DFT results

At the r2SCAN + Boltzmann transport with a constant mean free path level, YRh3B2 (P6/mmm) (r2SCAN structure) (remark: not checked against measurements) shows a three-axis average of the transverse orbital MR at a field-mean free path product of 100 T nm of 1.3 %, a three-axis average of the transverse orbital MR at a field-mean free path product of 1000 T nm of 46 %, a longitudinal orbital magnetoresistance Δρ/ρ at Bℓ = 100 T nm, averaged over three axes of 0.55 % and a longitudinal orbital magnetoresistance Δρ/ρ at Bℓ = 1000 T nm, averaged over three axes of 14 %.
According to PBEsol + Boltzmann transport with a constant mean free path, fcc yttrium dihydride (DFT-r2SCAN optimised crystal structure) (remark: not checked against measurements) has a three-axis average of the transverse orbital MR at a field-mean free path product of 100 T nm of 0.063 %, a three-axis average of the transverse orbital MR at a field-mean free path product of 1000 T nm of 5.4 %, a longitudinal orbital magnetoresistance Δρ/ρ at Bℓ = 100 T nm, averaged over three axes of 0.057 % and a longitudinal orbital magnetoresistance Δρ/ρ at Bℓ = 1000 T nm, averaged over three axes of 4.7 %.
At the r2SCAN + Boltzmann transport with a constant mean free path level, Y6Pt13Al4 (Im-3m) (DFT-r2SCAN optimised crystal structure) (remark: not checked against measurements) shows a three-axis average of the transverse orbital MR at a field-mean free path product of 100 T nm of 3.3 %, a three-axis average of the transverse orbital MR at a field-mean free path product of 1000 T nm of 63 %, a longitudinal orbital magnetoresistance Δρ/ρ at Bℓ = 100 T nm, averaged over three axes of 1.9 % and a longitudinal orbital magnetoresistance Δρ/ρ at Bℓ = 1000 T nm, averaged over three axes of 30 %.
At the HSE06 + Boltzmann transport with a constant mean free path level, Ta3Sn (Pm-3n) (r2SCAN structure) (remark: not checked against measurements) shows a three-axis average of the transverse orbital MR at a field-mean free path product of 100 T nm of 1.2 %, a three-axis average of the transverse orbital MR at a field-mean free path product of 1000 T nm of 40 %, a longitudinal orbital magnetoresistance Δρ/ρ at Bℓ = 100 T nm, averaged over three axes of 0.24 % and a longitudinal orbital magnetoresistance Δρ/ρ at Bℓ = 1000 T nm, averaged over three axes of 4.9 %.
At the HSE06 + Boltzmann transport with a constant mean free path level, LaPdCd2 (Cmcm) (r2SCAN structure, axes a < c < b) (remark: not checked against measurements) shows a three-axis average of the transverse orbital MR at a field-mean free path product of 100 T nm of 2.7 %, a three-axis average of the transverse orbital MR at a field-mean free path product of 1000 T nm of 69 %, a longitudinal orbital magnetoresistance Δρ/ρ at Bℓ = 100 T nm, averaged over three axes of 1.3 % and a longitudinal orbital magnetoresistance Δρ/ρ at Bℓ = 1000 T nm, averaged over three axes of 24 %.
According to LAK + Boltzmann transport with a constant mean free path, La4Al5Br2 (Cmmm) (at the r2SCAN equilibrium geometry, lattice constants ordered c < a < b) (remark: not checked against measurements) has a three-axis average of the transverse orbital MR at a field-mean free path product of 100 T nm of 3.6 %, a three-axis average of the transverse orbital MR at a field-mean free path product of 1000 T nm of 82 %, a longitudinal orbital magnetoresistance Δρ/ρ at Bℓ = 100 T nm, averaged over three axes of 1.7 % and a longitudinal orbital magnetoresistance Δρ/ρ at Bℓ = 1000 T nm, averaged over three axes of 27 %.
According to r2SCAN with spin–orbit coupling + Boltzmann transport with a constant mean free path, Os2Al3 (I4/mmm) (DFT-r2SCAN optimised crystal structure) (remark: not checked against measurements) has a three-axis average of the transverse orbital MR at a field-mean free path product of 100 T nm of 0.35 %, a three-axis average of the transverse orbital MR at a field-mean free path product of 1000 T nm of 22 %, a longitudinal orbital magnetoresistance Δρ/ρ at Bℓ = 100 T nm, averaged over three axes of 0.11 % and a longitudinal orbital magnetoresistance Δρ/ρ at Bℓ = 1000 T nm, averaged over three axes of 6.3 %.
According to PBEsol + Boltzmann transport with a constant mean free path, Ba2Pd (Pnma) (r2SCAN structure, axes b < a < c) (remark: not checked against measurements) has a three-axis average of the transverse orbital MR at a field-mean free path product of 100 T nm of 3.3 %, a three-axis average of the transverse orbital MR at a field-mean free path product of 1000 T nm of 74 %, a longitudinal orbital magnetoresistance Δρ/ρ at Bℓ = 100 T nm, averaged over three axes of 1.4 % and a longitudinal orbital magnetoresistance Δρ/ρ at Bℓ = 1000 T nm, averaged over three axes of 20 %.
According to r2SCAN with spin–orbit coupling + Boltzmann transport with a constant mean free path, hexagonal YPdAl (P-62m) (r2SCAN structure) (remark: not checked against measurements) has a three-axis average of the transverse orbital MR at a field-mean free path product of 100 T nm of 2.6 %, a three-axis average of the transverse orbital MR at a field-mean free path product of 1000 T nm of 61 %, a longitudinal orbital magnetoresistance Δρ/ρ at Bℓ = 100 T nm, averaged over three axes of 1.3 % and a longitudinal orbital magnetoresistance Δρ/ρ at Bℓ = 1000 T nm, averaged over three axes of 27 %.
According to r2SCAN with spin–orbit coupling + Boltzmann transport with a constant mean free path, HfCuSi (Pnma) (r²SCAN geometry, b < a < c setting) (remark: not checked against measurements) has a three-axis average of the transverse orbital MR at a field-mean free path product of 100 T nm of 2.0 %, a three-axis average of the transverse orbital MR at a field-mean free path product of 1000 T nm of 52 %, a longitudinal orbital magnetoresistance Δρ/ρ at Bℓ = 100 T nm, averaged over three axes of 0.88 % and a longitudinal orbital magnetoresistance Δρ/ρ at Bℓ = 1000 T nm, averaged over three axes of 20 %.
According to PBEsol + Boltzmann transport with a constant mean free path, NiSi2 (nickel disilicide) (Fm-3m) (DFT-r2SCAN optimised crystal structure) (remark: not checked against measurements) has a three-axis average of the transverse orbital MR at a field-mean free path product of 100 T nm of 1.0 %, a three-axis average of the transverse orbital MR at a field-mean free path product of 1000 T nm of 33 %, a longitudinal orbital magnetoresistance Δρ/ρ at Bℓ = 100 T nm, averaged over three axes of 0.74 % and a longitudinal orbital magnetoresistance Δρ/ρ at Bℓ = 1000 T nm, averaged over three axes of 14 %.
At the r2SCAN with spin–orbit coupling + Boltzmann transport with a constant mean free path level, niobium trisulfide-HP (r²SCAN geometry, b < a < c setting) (remark: not checked against measurements; without dispersion, so weakly bound layers or chains may lie too far apart) shows a three-axis average of the transverse orbital MR at a field-mean free path product of 100 T nm of 2.3 %, a three-axis average of the transverse orbital MR at a field-mean free path product of 1000 T nm of 150 %, a longitudinal orbital magnetoresistance Δρ/ρ at Bℓ = 100 T nm, averaged over three axes of 1.2 % and a longitudinal orbital magnetoresistance Δρ/ρ at Bℓ = 1000 T nm, averaged over three axes of 36 %.
At the r2SCAN + Boltzmann transport with a constant mean free path level, A15 V3Ir (DFT-r2SCAN optimised crystal structure) (remark: not checked against measurements) shows a three-axis average of the transverse orbital MR at a field-mean free path product of 100 T nm of 1.4 %, a three-axis average of the transverse orbital MR at a field-mean free path product of 1000 T nm of 42 %, a longitudinal orbital magnetoresistance Δρ/ρ at Bℓ = 100 T nm, averaged over three axes of 0.20 % and a longitudinal orbital magnetoresistance Δρ/ρ at Bℓ = 1000 T nm, averaged over three axes of 3.6 %.
At the LAK + Boltzmann transport with a constant mean free path level, zirconium tin carbide MAX phase (DFT-r2SCAN optimised crystal structure) (remark: not checked against measurements) shows a three-axis average of the transverse orbital MR at a field-mean free path product of 100 T nm of 0.68 %, a three-axis average of the transverse orbital MR at a field-mean free path product of 1000 T nm of 24 %, a longitudinal orbital magnetoresistance Δρ/ρ at Bℓ = 100 T nm, averaged over three axes of 0.29 % and a longitudinal orbital magnetoresistance Δρ/ρ at Bℓ = 1000 T nm, averaged over three axes of 7.0 %.
At the HSE06 + Boltzmann transport with a constant mean free path level, NbPdSi (Pnma) (r2SCAN structure, axes b < a < c) (remark: not checked against measurements) shows a three-axis average of the transverse orbital MR at a field-mean free path product of 100 T nm of 2.6 %, a three-axis average of the transverse orbital MR at a field-mean free path product of 1000 T nm of 65 %, a longitudinal orbital magnetoresistance Δρ/ρ at Bℓ = 100 T nm, averaged over three axes of 1.8 % and a longitudinal orbital magnetoresistance Δρ/ρ at Bℓ = 1000 T nm, averaged over three axes of 31 %.
According to r2SCAN + Boltzmann transport with a constant mean free path, Sr3Al2Sn2 (Immm) (crystal structure from r²SCAN, cell edges a, b, c in order of increasing length) (remark: not checked against measurements) has a three-axis average of the transverse orbital MR at a field-mean free path product of 100 T nm of 0.64 %, a three-axis average of the transverse orbital MR at a field-mean free path product of 1000 T nm of 33 %, a longitudinal orbital magnetoresistance Δρ/ρ at Bℓ = 100 T nm, averaged over three axes of 0.25 % and a longitudinal orbital magnetoresistance Δρ/ρ at Bℓ = 1000 T nm, averaged over three axes of 9.8 %.
At the r2SCAN with spin–orbit coupling + Boltzmann transport with a constant mean free path level, SrRh2Ge2 (I4/mmm) (DFT-r2SCAN optimised crystal structure) (remark: not checked against measurements) shows a three-axis average of the transverse orbital MR at a field-mean free path product of 100 T nm of 0.59 %, a three-axis average of the transverse orbital MR at a field-mean free path product of 1000 T nm of 18 %, a longitudinal orbital magnetoresistance Δρ/ρ at Bℓ = 100 T nm, averaged over three axes of 0.11 % and a longitudinal orbital magnetoresistance Δρ/ρ at Bℓ = 1000 T nm, averaged over three axes of 3.7 %.
According to PBEsol + Boltzmann transport with a constant mean free path, CrB-type tantalum monoboride (at the r2SCAN equilibrium geometry, lattice constants ordered c < a < b) (remark: not checked against measurements) has a three-axis average of the transverse orbital MR at a field-mean free path product of 100 T nm of 1.3 %, a three-axis average of the transverse orbital MR at a field-mean free path product of 1000 T nm of 48 %, a longitudinal orbital magnetoresistance Δρ/ρ at Bℓ = 100 T nm, averaged over three axes of 0.86 % and a longitudinal orbital magnetoresistance Δρ/ρ at Bℓ = 1000 T nm, averaged over three axes of 27 %.
According to r2SCAN + Boltzmann transport with a constant mean free path, LiAuSn (P63/mmc) (DFT-r2SCAN optimised crystal structure) (remark: not checked against measurements) has a three-axis average of the transverse orbital MR at a field-mean free path product of 100 T nm of 2.5 %, a three-axis average of the transverse orbital MR at a field-mean free path product of 1000 T nm of 50 %, a longitudinal orbital magnetoresistance Δρ/ρ at Bℓ = 100 T nm, averaged over three axes of 1.0 % and a longitudinal orbital magnetoresistance Δρ/ρ at Bℓ = 1000 T nm, averaged over three axes of 15 %.
At the PBEsol + Boltzmann transport with a constant mean free path level, RhSn2 (I4/mcm) (r2SCAN structure) (remark: not checked against measurements) shows a three-axis average of the transverse orbital MR at a field-mean free path product of 100 T nm of 2.6 %, a three-axis average of the transverse orbital MR at a field-mean free path product of 1000 T nm of 56 %, a longitudinal orbital magnetoresistance Δρ/ρ at Bℓ = 100 T nm, averaged over three axes of 1.4 % and a longitudinal orbital magnetoresistance Δρ/ρ at Bℓ = 1000 T nm, averaged over three axes of 21 %.
At the r2SCAN with spin–orbit coupling + Boltzmann transport with a constant mean free path level, B20 PtGa (DFT-r2SCAN optimised crystal structure) (remark: not checked against measurements) shows a three-axis average of the transverse orbital MR at a field-mean free path product of 100 T nm of 2.2 %, a three-axis average of the transverse orbital MR at a field-mean free path product of 1000 T nm of 80 %, a longitudinal orbital magnetoresistance Δρ/ρ at Bℓ = 100 T nm, averaged over three axes of 0.45 % and a longitudinal orbital magnetoresistance Δρ/ρ at Bℓ = 1000 T nm, averaged over three axes of 6.8 %.
According to r2SCAN + Boltzmann transport with a constant mean free path, Ba3Ir4Ge16 (I4/mmm) (DFT-r2SCAN optimised crystal structure) (remark: not checked against measurements) has a three-axis average of the transverse orbital MR at a field-mean free path product of 100 T nm of 7.8 %, a three-axis average of the transverse orbital MR at a field-mean free path product of 1000 T nm of 170 %, a longitudinal orbital magnetoresistance Δρ/ρ at Bℓ = 100 T nm, averaged over three axes of 3.4 % and a longitudinal orbital magnetoresistance Δρ/ρ at Bℓ = 1000 T nm, averaged over three axes of 34 %.
At the PBEsol + Boltzmann transport with a constant mean free path level, Mg2Ga (P-62c) (DFT-r2SCAN optimised crystal structure) (remark: not checked against measurements) shows a three-axis average of the transverse orbital MR at a field-mean free path product of 100 T nm of 6.1 %, a three-axis average of the transverse orbital MR at a field-mean free path product of 1000 T nm of 120 %, a longitudinal orbital magnetoresistance Δρ/ρ at Bℓ = 100 T nm, averaged over three axes of 2.5 % and a longitudinal orbital magnetoresistance Δρ/ρ at Bℓ = 1000 T nm, averaged over three axes of 31 %.
According to PBEsol + Boltzmann transport with a constant mean free path, Ni2HfGa (Fm-3m) (r2SCAN structure) (remark: not checked against measurements) has a three-axis average of the transverse orbital MR at a field-mean free path product of 100 T nm of 1.4 %, a three-axis average of the transverse orbital MR at a field-mean free path product of 1000 T nm of 41 %, a longitudinal orbital magnetoresistance Δρ/ρ at Bℓ = 100 T nm, averaged over three axes of 0.94 % and a longitudinal orbital magnetoresistance Δρ/ρ at Bℓ = 1000 T nm, averaged over three axes of 15 %.